Calculated properties

hybrid DFT (HSE06) gives a neutral Mn-on-Fe antisite in MnFeB2 in Amm2 (24-atom cell) a D(E) averaged from about 0.4 eV below to about 0.4 eV above E_F of 0.213 states/eV per atom, an electron spin polarization in an energy window around E_F of -11.73 %, a total spin magnetic moment of the cell of 30.2 Bohr magnetons and a largest atomic spin magnetic moment of 3.010 Bohr magnetons.
r2SCAN+rVV10 predicts that Si substituting for Cu in L12 AuCu3 in Pm-3m (1 in 24) has a D(E) averaged from about 0.4 eV below to about 0.4 eV above E_F of 0.282 states/eV per atom.
SCAN+rVV10 predicts that Pt2CoCr in P4/mmm has a D(E) averaged from about 0.4 eV below to about 0.4 eV above E_F of 1.010 states/eV per atom, an electron spin polarization in an energy window around E_F of -4.70 % and a largest atomic spin magnetic moment of 2.977 Bohr magnetons.
r2SCAN-L predicts that RuKO3 in R-3m has a D(E) averaged from about 0.4 eV below to about 0.4 eV above E_F of 0.378 states/eV per atom.